First-principles data

Within r²SCAN+rVV10, monoclinic ScYTe3 (P2_1/m) is found to have an electron DOS effective mass of 2.8 m_e, an effective density of states in the conduction band at 300 K of 1.2e+20 per cm³, an energy separation to the next conduction band of 0.00 eV, a hole effective mass of 0.47 m_e, a hole DOS effective mass of 0.54 m_e and a N_v at 300 K of 1e+19 per cm³. tetragonal Rh3CoHf4 (I4/mmm) was studied in DFT (r2SCAN), where its hafnium 5d occupation number per atom equals 2.9, its band center ε_5d − E_F of occupied Hf states equals -3.07 eV, its cobalt 3d occupation number per atom equals 7.7, its band center ε_3d − E_F of occupied Co states equals -2.57 eV, its rhodium 4d occupation number per atom equals 8.3 and its band center ε_4d − E_F of occupied Rh states equals -3.48 eV. orthorhombic Pt3Ba2Si5 (Ibam) was studied in DFT (r2SCAN), where its heat of formation equals -0.8 eV per atom. monoclinic Sn3Mn2O8 (C2/m) was studied in r²SCAN+U, where its C11 equals 165 GPa, its C12 equals 67.1 GPa, its C13 equals 95.8 GPa, its C22 equals 286 GPa, its C23 equals 101 GPa and its C33 equals 238 GPa. trigonal Ir2KO6 (P-31m) was studied in DFT (r2SCAN), where its electronic density of states N(E_F) with SO coupling equals 0.19 per eV per atom and its cohesive energy including spin-orbit coupling equals 4.43 eV per atom. monoclinic Cr3InS5 (C2/m) was studied in DFT (r2SCAN), where its calculated volume deformation potential of the minimum direct band gap equals 1.26 eV, its logarithmic volume derivative of the magnetic moment equals 0.29 and its B equals 51.4 GPa. Within r²SCAN+rVV10, triclinic SnAg2CsCl8 (P-1) is found to have a calculated E_g (direct) of 0.20 eV and a calculated band-gap energy (incl. SOC) of 0.14 eV. tetragonal Rh2HfY (P4/mmm) was studied in DFT (r2SCAN), where its bare plasma frequency ω_pl equals 5.18 eV, its root-mean-square Fermi velocity equals 5.42 ×10⁵ m/s, its product of resistivity and mean free path equals 10.5 ×10⁻¹⁶ Ω m², its lowest Drude plasma frequency equals 4.88 eV, its maximum Drude plasma frequency equals 5.75 eV and its ρλ along the most favorable axis equals 9.36 ×10⁻¹⁶ Ω m². AlTe (R-3m) was studied in r²SCAN+rVV10, where its hull distance equals 4 meV per atom, its crystal binding energy relative to isolated atoms equals 3.56 eV per atom, its crystal density equals 4.09 g cm⁻³ and its E_form (SOC) equals -0.429 eV per atom. rhombohedral OsAg2Br6 (R-3) was studied in r²SCAN+rVV10, where its largest magnetic moment from the spin density integrated over an atomic sphere equals 1.14 μB. Within DFT (r2SCAN), YScMg2Ag4 (R-3m) is found to have a modulus of elasticity in shear of 25.8 GPa, a Young's modulus (Y) of 69.4 GPa, a Poisson coefficient of 0.35, a crystal density of 6.37 g cm⁻³, a B of 75.2 GPa and an elastic anisotropy (universal index) of 0.64. Within DFT (r2SCAN), monoclinic Nb4SrO8 (Cm) is found to have a density of states at the Fermi level of 0.17 per eV per atom. Within DFT (r2SCAN), TiIr2Be (Fm-3m) is found to have a real relative permittivity (n² − k²) at 633 nm of 18 and an imaginary part of the dielectric function at 633 nm of 35. Sr2Pt6AlP (R-3m) was studied in DFT (r2SCAN), where its electric field gradient (EFG) V_zz at strontium nuclei equals -2.41 ×10²¹ V/m², its Sr-site field-gradient asymmetry parameter equals 0.00, its size of the Sr NMR quadrupolar coupling C_Q equals 17.7 MHz, its highest pure quadrupole resonance frequency of strontium equals 2.96 MHz, its electric field gradient (EFG) V_zz at aluminum nuclei equals -4.58 ×10²¹ V/m² and its Al-site field-gradient asymmetry parameter equals 0.00. Within DFT (r2SCAN), monoclinic Pt3NiGe4 (Pm) is found to have an electronic density of states N(E_F) with SO coupling of 0.30 per eV per atom. CuCoAlO4 (P4122) was studied in r²SCAN+U, where its volume per atom equals 10 Å3/atom.